DFT results

The (101) surface of VMo4Si3 (space group I4/mcm) (8.6 Å film) was studied in HSE06, where its density of states within about 0.2 eV of the Fermi energy equals 0.508 states/eV per atom.
Within HSE12s, the (100) surface of MgAg2GeO4 (space group I-4) (10.0 Å film) is found to have a computed VBM–CBM gap of 2.3 eV.
Within LDA+U, a thin (10$\bar{1}$0)-oriented layer of Gd1 Pd1 Sb1 (thickness t ≈ 8 Å) is found to have a magnetization M of 2.4 μB per atom.
A (101)-oriented surface of Bi3 C2 Sc6 (space group I4/mmm) (4.3 Å thin film) was studied in r2SCAN+SOC, where its workfunction equals 3.0 eV.